Computed values

Compound & Functional & Remark & Ga_Au–V_Au pair migration barrier along [001] [eV] & Ga_Au–V_Au pair migration barrier along [1-30] [eV] & Energy barrier for Ga interstitial or interstitialcy migration along [001] [eV] & Energy barrier for Ga interstitial or interstitialcy migration along [1-30] [eV] \\
\hline
Ga diffusion along the Σ5 (310)[001] symmetric tilt grain boundary in fcc Au & RPBE & the same calculation in r2SCAN missed its lab check & 0.33 & 0.33 & 0.29 & 0.44 \\